Simulation summary

According to HSE06 hybrid DFT, Ba3Ir2NbO9 in P63/mmc has a calculated smallest direct band-gap energy Eg,dir of 1.12 eV.
At the HSE06 hybrid DFT level, Ba4YFe3O12 in P-1 shows a highest Fe on-site moment magnitude within atom-centered spheres of 3.16 μB and a highest O on-site moment magnitude within atom-centered spheres of 0.21 μB.
At the HSE06 hybrid DFT level, BaCuF8Zn2 in P-1 shows a calculated energy band gap of 4.74 eV.
At the r2SCAN+rVV10 level, AsCl3F6 in P21/c shows a calculated smallest direct band-gap energy Eg,dir of 2.63 eV.
At the r2SCAN meta-GGA level, Pt5PbSi in P4/mmm shows a Pt 5d PDOS per atom integrated over occupied states of 9.1, an occupied Pt 5d band center relative to the Fermi level of -3.41 eV, a Pb 6s PDOS per atom integrated over occupied states of 1.6, an occupied Pb 6s band center relative to the Fermi level of -9.06 eV, a Pb 6p PDOS per atom integrated over occupied states of 2.4 and an occupied Pb 6p band center relative to the Fermi level of -4.86 eV.
At the r2SCAN + spin-orbit coupling level, AgMg2InSe4 in I-42m shows a valence-band split-off energy of 0.22 eV, a valence-band spin splitting Δv of 1 meV, an α (VB spin splitting) of 0.10 eV Å and a magnitude of the conduction-band spin splitting of 0.00 meV.
At the r2SCAN+rVV10 level, C7H19CoN12 in P-1 shows an average QTAIM charge of Co of 1.29 e, an average QTAIM charge of C of 0.22 e, an average QTAIM charge of N of -0.43 e and an average QTAIM charge of H of 0.12 e.
At the r2SCAN meta-GGA level, AgAlGa4 in C2/c shows a volume-specific absorption cross-section σ_abs/V of a small sphere in H₂O (400–700 nm) of 5.4 μm²/μm³ and a volume-specific absorption cross-section σ_abs/V of a small sphere in H₂O (700–1350 nm) of 1.4 μm²/μm³.
At the r2SCAN meta-GGA level, Cu2LiO2 in Pnma shows a separation of the two highest valence bands in the VBM spin channel of 0.00 eV.
At the r2SCAN meta-GGA level, Bi6O20SrV4 in P-1 shows an electron effective mass m* of 3.30 m_e.
At the r2SCAN meta-GGA level, HfZrN2 in R-3m shows a ΔEf of -1.92 eV per atom.
At the r2SCAN meta-GGA level, Al2As2Sr in P2/m shows a shear elastic modulus of 40.1 GPa, a Young's modulus (Y) of 97.7 GPa, a Poisson coefficient of 0.22, a crystal density of 3.92 g cm⁻³, a bulk modulus B of 57.5 GPa and an AU of 0.55.